{"formula": "gas-phase reaction Hf(iPr)(OMe)3 → HfH(OMe)3 + propene", "xc": "transition-state theory on r2SCAN-D4//PBE0-D3(BJ)", "remark": "not checked against measurements", "log10[k∞(200 °C)/s⁻¹]": -2.7, "log10[k∞(300 °C)/s⁻¹]": 0.0, "log10[k∞(400 °C)/s⁻¹]": 1.9}
{"formula": "the reaction AlH3(N(CH3)3)* → AlH3* + N(CH3)3* on Al/Sc-terminated Al3Sc(111) precovered with 10.3 Sc per nm²", "case": "1.16 nm² cell", "xc": "rev-vdW-DF2", "remark": "this method missed its lab check on clean surfaces' barriers; it may split as it lands; further bonds break past the saddle", "ETS − EIS, with the adsorbed reactant as initial state [eV]": 0.55}
{"formula": "polar orthorhombic (Pca21) ZrO2 with Ba on 6.25% of the cation sites and compensating vacancies on 3.12% of the O sites", "case": "stress-free, one quasi-random Zr30Ba2O62 cell", "xc": "LDA", "remark": "not checked against measurements", "a-axis length [Å]": 5.254, "b-axis length [Å]": 5.012, "lattice constant c [Å]": 5.089}
{"formula": "alpha-aluminum(III) oxide", "sg": "R-3c, rhombohedral", "case": "nitrogen–nitrogen complex (N_O–N_O), charge -1, spin 1/2, about C1 symmetry, nucleus: Al with 5 O at 1.87 to 1.98 Å and 1 N at 1.88 Å, 1.88 Å from the atom with the most spin", "xc": "r2SCAN on HSE06 geometries", "remark": "the isotropic part lacks core polarization", "²⁷Al Fermi contact coupling A_iso [MHz]": -18.5, "b(²⁷Al) = (A∥ − A_iso)/2 [MHz]": 1.32}
{"formula": "HfCl4 on bare silicon(111), (2×2) with adatoms and rest atoms", "case": "adsorbed without dissociation, 0.65/nm²", "xc": "RPA@PBEsol//r2SCAN+rVV10", "remark": "not checked against measurements; partly dissociated, with a bond stretched by over 18%; at best metastable, as a reacted form is lower in r2SCAN+rVV10", "energy of adsorption, negative when adsorption is favorable [eV]": -1.15}
{"formula": "gas-phase reaction Hf(CH3O)3Cp + cyclo[CH2SiH2CH2SiH2] → Hf(CH2SiH2CH2SiH2(cyclo[CHCHCHCHCH]))(CH3O)3", "case": "second reactant: a molecular model of a carbosilane ring of two Si; surface modeled: a low-k organosilicate", "xc": "ωB97M-V//ωB97X-D3(BJ)", "remark": "not checked against measurements; another of the model's groups binds in the highest saddle, which may lie too low", "enthalpy of activation at 298 K (singlet pathway, from separated reactants) [kJ mol⁻¹]": 178.0}
{"formula": "gas-phase dissociative ionization e⁻ + 1,4-C6H4F2 → C6H3F2⁺ (SMILES Fc1[c]cc(F)cc1) + H + 2 e⁻", "case": "parent molecule: 1,4-difluorobenzene", "xc": "ωB97M-V//ωB97X-D3(BJ)", "thermochemical threshold Eth(0 K) [eV]": 14.04}
{"formula": "Al2O3/Al0.25Ga0.75N(0001) stack", "case": "Al atom (bonded to 4 O at 1.73 to 1.80 Å; 2.5 Å from the defect's centre; 4.2 Å into the amorphous Al2O3 from the interface at the N face (000-1) of Al0.25Ga0.75N) at an O vacancy (charge +2; 3.2 Å into the amorphous Al2O3 from the interface at the N face (000-1) of Al0.25Ga0.75N) in a stack", "xc": "PBEsol ΔSCF on HSE06 geometries", "remark": "atoms' shifts narrowly missed their lab check; one small model of the interface; the glass has partly ordered; includes a wider rearrangement of the stack; atoms move off their sites; the frozen core made Al's shifts 12% off in test molecules", "ΔEB(Al 2p) relative to the same atom in the defect-free system [eV]": 0.52, "initial-state term of ΔEB(Al 2p) relative to the same atom in the defect-free model [eV]": 0.46, "ΔEB^final(Al 2p), screening term only, vs. the same atom without the defect [eV]": 0.06}